| Compound | Symmetry | Case | Theory | Remark | Surface energy per unit area [J m-2] |
|---|---|---|---|---|---|
| Ag₅SnSe₆ | C2/m, no. 12 | (010)-oriented surface, film thickness 5.8 Å | HSE06 | doubtful: it includes the strain energy of another functional's geometry | 0.33 |
| Pd₅Se₂ | C2/c, no. 15 | (001)-oriented surface, film thickness 8.2 Å | r2SCAN+SOC | doubtful: it includes the strain energy of another functional's geometry | 0.89 |
| La₆In₂Al | P-62m, no. 189 | (10-10)-oriented surface, film thickness 14.6 Å | PET-MAD-S 1.6 (machine-learned potential) | - | 0.88 |
| SrScAs | I4/mmm, no. 139 | (100)-oriented surface, film thickness 8.7 Å | GGA-PBEsol | - | 0.88 |
| Pd₆Ge₂Sb | P-62m, no. 189 | (10-10)-oriented surface, film thickness 18.5 Å | PET-OMat-S (machine-learned potential) | - | 1.16 |
| Ti₄FeNi | P4/mmm, no. 123 | (101)-oriented surface, film thickness 11.3 Å | PET-OMat-S (machine-learned potential) | - | 2.11 |
| Fe2AlB2 | P4/mbm | (101) surface, 8.8 Å film | r²SCAN | doubtful | 2.87 |
| Hf₂NiCu₃Ga₂ | P3m1, no. 156 | (11-20)-oriented surface, film thickness 10.3 Å | GGA-PBEsol | - | 2.04 |
| CoPt | P4/nmm, no. 129 | (001)-oriented surface, film thickness 7.2 Å | MACE-MPA-0 (machine-learned potential) | - | 1.45 |
| Ti2NbPd | P4/mmm | (110) surface, 6.7 Å film | HSE06 | doubtful: it includes the strain energy of another functional's geometry | 2.17 |
| L12 AgCu3 | Pm-3m | (111) surface, 8.6 Å film | GGA-PBEsol | - | 1.37 |
| Sc₃Se | Cmcm, no. 63 | (001)-oriented surface, film thickness 8.5 Å | HSE06 | doubtful: it includes the strain energy of another functional's geometry | 1.47 |
| V₅Mo₄Rh | P4/mmm, no. 123 | (101)-oriented surface, film thickness 8.9 Å | r²SCAN | - | 3.13 |
| CoPdAs₆ | C2/m, no. 12 | (100)-oriented surface, film thickness 8.4 Å | HSE06 | doubtful: it includes the strain energy of another functional's geometry | 0.88 |
| Pt₅Cu₆Zn | Immm, no. 71 | (001)-oriented surface, film thickness 11.4 Å | r²SCAN | - | 1.92 |
| SrMg2Rh2 | P4/mbm | (100) surface, 7.8 Å film | HSE06 | doubtful: it includes the strain energy of another functional's geometry | 1.33 |
| ZrCoBC | P4/nmm, no. 129 | (100)-oriented surface, film thickness 10.1 Å | SevenNet-0 (machine-learned potential) | - | 2.22 |
| RuNi₃Al₄ | P4/mmm, no. 123 | (110)-oriented surface, film thickness 8.3 Å | N12 | doubtful: it includes the strain energy of another functional's geometry | 2.05 |
| TiPt3Si6 | P3m1 | (11-20) surface, 5.7 Å film | MACE-MPA-0 (machine-learned potential) | - | 1.20 |
| Hf3Rh2PdAl3 | P-62m | (10-10) surface, 18.5 Å film | r²SCAN | - | 2.26 |
| HfZrRuCo | F-43m, no. 216 | (110)-oriented surface, film thickness 9.0 Å | PET-OMat-S (machine-learned potential) | - | 1.67 |
| Mg₂Pb₂SnS₅ | R-3m, no. 166 | (11-20)-oriented surface, film thickness 5.9 Å | GGA-PBEsol | - | 0.62 |
| ScInZnSe₃ | P2₁/m, no. 11 | (010)-oriented surface, film thickness 5.8 Å | r²SCAN | - | 0.50 |
| Cd₂HgO₃ | R-3m, no. 166 | (11-20)-oriented surface, film thickness 5.1 Å | MACE-MPA-0 (machine-learned potential) | - | 0.58 |
| Ta5Mo4 | I4/mmm | (100) surface, 19.3 Å film | HSE06 | doubtful: it includes the strain energy of another functional's geometry | 3.72 |
| CoAlGe | P4/nmm, no. 129 | (100)-oriented surface, film thickness 5.8 Å | LDA | doubtful: it includes the strain energy of another functional's geometry | 1.72 |
| Pd₈Ag | I4/mmm, no. 139 | (110)-oriented surface, film thickness 11.7 Å | EAM (force field) | - | 1.69 |
| SrPtZn | Pnma, no. 62 | (010)-oriented surface, film thickness 8.9 Å | r2SCAN+SOC | - | 0.94 |
| orthorhombic antiperovskite Ba₃SiO | - | (001)-oriented surface, film thickness 11.1 Å | GGA-PBEsol | - | 0.47 |
| Co₃Pt₂Ni₄ | C2/m, no. 12 | (100)-oriented surface, film thickness 11.4 Å | r²SCAN | doubtful: it includes the strain energy of another functional's geometry | 2.28 |
| LiAlSe₂ | Pna2₁, no. 33 | (010)-oriented surface, film thickness 12.4 Å | HSE06 | - | 0.47 |
| CoNi₂Cu | I4/mmm, no. 139 | (100)-oriented surface, film thickness 7.0 Å | SevenNet-l3i5 (machine-learned potential) | - | 2.12 |